First-principles data

Calculations on CuAlRu$_2$ [R$\bar{3}$m] with HSE yield a DOS within ~0.2 eV of E$_F$ of 0.577 states/eV per atom and a Fermi-surface average of v$_F$ of 3.326 10⁵ m/s.
Calculations on Al$_5$Ta [P4/mmm] with LDA yield a DOS within ~0.2 eV of E$_F$ of 0.569 states/eV per atom.
With HSE, we obtain for HgCdCs$_4$Br$_2$ [Amm2] a theoretical E$_g$ of 0.00 eV.
Calculations on Sc2S [P-3m1] with PET-MAD-S 1.6 (machine-learned potential) (remark: without LO-TO splitting) yield a top zone-centre optical mode of 314 cm-1.
Calculations on SnCuSc [P6$_3$mc] with GGA-PBEsol yield a formation energy per atom of -0.60 eV per atom.
Calculations on InSr$_3$O [Pm$\bar{3}$m] with LDA+U yield a minimum optical phonon frequency ω$_{min}$ at the Γ point (imaginary modes negative) of 82.06 cm-1.
With GGA-PBEsol, we obtain for AlGa$_5$P$_4$As$_2$ [Pmm2] a volume of 21.0 A^3/atom.
With PET-MAD-S 1.6 (machine-learned potential), we obtain for BaCuZnGa2 [I-4m2] a minimum optical phonon frequency ω$_{min}$ at the Γ point (imaginary modes negative) of 55.87 cm-1.
Calculations on TiCu$_2$Cl$_6$ [R3] (keeping the Cu$_2$SnCl$_6$ lattice) with r2SCAN+D3(BJ) (remark: without LO-TO splitting) yield a top zone-centre optical mode of 325 cm-1.
With GGA-PBEsol, we obtain for TaHfN [Pmn2$_1$] a bulk resistivity at room temperature of 31.0 μΩ cm.
With r²SCAN, we obtain for tetragonal CsRb2KS2 [P-4m2] (uniaxially strained by +3.6% along [100], zero transverse strain) an average nearest-neighbor distance ⟨d$_{NN}$⟩ of 3.365 Å, a minimum first-shell distance around K of 3.312 Å and a first-shell K bond distance (max.) of 3.400 Å.
With TPSS, we obtain for SnTa [P6/mmm] a formation energy per atom of 0.05 eV per atom.
Calculations on SnZrHfS$_6$ [Cm] with LDA (remark: doubtful: it includes the strain energy of another functional's geometry) yield a formation energy per atom of -1.25 eV per atom.
With r²SCAN, we obtain for Cd$_4$SeSPo$_2$ [I$\bar{4}$] an electron band mass of 0.04 mₑ.
With rSCAN, we obtain for ZnSrBa [F$\bar{4}$3m] a theoretical E$_g$ of 0.00 eV.
With HISS+SOC, we obtain for AlZr$_2$C [P6$_3$/mmc] (keeping the Ta$_2$AlC lattice) a theoretical E$_g$ of 0.00 eV.
Calculations on ordered Ge$_{0.9}$Si$_{0.1}$ [R3m] with HSE yield a volume of 22.6 A^3/atom.
With GGA-PBEsol, we obtain for Zn$_4$Au$_4$AgMgBa$_2$ [C2/m] (remark: without LO-TO splitting) a top zone-centre optical mode of 232 cm-1.
Calculations on SnIn$_4$O$_8$ [C2/m] (uniaxial [001] strain of -0.8%) with MACE-MPA-0 (machine-learned potential) yield an energy relative to the unstrained structure of 0.351 meV atom⁻¹ and a uniaxial stress (+ tensile, − compressive) of -0.915 GPa.
With HSE, we obtain for beta-ZrBaP$_2$O$_8$ a minimum optical phonon frequency ω$_{min}$ at the Γ point (imaginary modes negative) of -38.88 cm-1.
With GGA-PBEsol, we obtain for Sn$_3$NiBa [I4mm] (ε$_{biax}$ = +2% in the (001) plane) a DOS within ~0.2 eV of E$_F$ of 0.405 states/eV per atom, an energy relative to the unstrained structure of 7.425 meV atom⁻¹ and a direction-averaged in-plane stress σ$_{ip}$ (positive for tension) of 2.164 GPa.
With MACE-MPA-0 (machine-learned potential), we obtain for NbHf$_2$TiC$_2$ [Pm] (remark: without LO-TO splitting) a top zone-centre optical mode of 547 cm-1.
Calculations on BSi$_2$As [I$\bar{4}$2d] with PBE0 yield a theoretical minimum vertical band gap of 1.273 eV.
With r²SCAN, we obtain for Cd4ZnS5 [R3m] an ε$_s$ of 9.2.
With HSE, we obtain for ZnMoTiHf [F$\bar{4}$3m] a theoretical E$_g$ of 0.00 eV.
With r2SCAN+D4, we obtain for GaInRb$_2$H$_4$ [Amm2] an electron band mass of 0.13 mₑ.
With LDA, we obtain for Mg$_2$Si$_2$PSbAs$_2$ [C2] a harmonic mean of the directional hole effective masses of 0.231 mₑ and an enthalpy of mixing ΔH$_{mix}$ from the C2 end members Mg$_2$Si$_2$PAs$_3$ and Mg$_2$Si$_2$PSb$_3$ of 7.245 meV atom⁻¹.
With MACE-MPA-0 (machine-learned potential), we obtain for Nb$_2$W$_2$Ta [I4/mmm] a volume of 17.3 A^3/atom.
With r²SCAN, we obtain for PbAgSeF [P4/nmm] (ε$_{biax}$ = -0.5% in the (001) plane) a lattice parameter along the a axis of 4.107 Å, a c lattice constant of 9.589 Å, a calculated density of 8.482 g/cm^3, an average nearest-neighbor distance ⟨d$_{NN}$⟩ of 2.663 Å, a minimum first-shell distance around F of 2.542 Å and a first-shell F bond distance (max.) of 2.542 Å.
With PET-OMat-S (machine-learned potential), we obtain for PdSr$_3$Ba [Pm$\bar{3}$m] a longitudinal wave speed c$_L$ in a polycrystal of 2.974 km s⁻¹, a polycrystalline shear wave velocity of 1.649 km s⁻¹ and a Debye temperature Θ$_D$ from the average sound velocity of 151.4 K.
With HSE, we obtain for Rh2O3(II)-type gallium oxide (uniaxial [001] strain of -2%) a lattice parameter along the a axis of 7.427 Å, a unit-cell parameter b of 5.000 Å, a c lattice constant of 5.003 Å, a calculated density of 6.701 g/cm^3, an average nearest-neighbor distance ⟨d$_{NN}$⟩ of 1.924 Å and a minimum first-shell distance around O of 1.913 Å. Experiment gives unstrained Ga2O3 (α, R-3c) a density of 6.48 g/cm³ (293 K).
Calculations on Al$_3$In$_2$N$_3$P$_2$ [R3m] with PET-OMAD-S (machine-learned potential) yield an elastic stiffness c44 of 31.63 GPa, a Poisson's ratio (Voigt–Reuss–Hill average) of 0.340, an empirically predicted hardness H$_V$ of 5.995 GPa, a longitudinal wave speed c$_L$ in a polycrystal of 6.132 km s⁻¹, a polycrystalline shear wave velocity of 3.019 km s⁻¹ and a Debye temperature Θ$_D$ from the average sound velocity of 402.1 K.